Formula, Symmetry, System, Method, Result
TbRh2Sn, "I4/mmm, no. 139", -, r²SCAN, calculated density 11.10 g/cm³; energy above the lowest-energy combination of other phases -1 meV per atom; electronic DOS g(EF) 0.35 per eV per atom
SrCuBi, "P6_3/mmc, no. 194", (10-12) surface plane, r²SCAN, work function φ 3.4 eV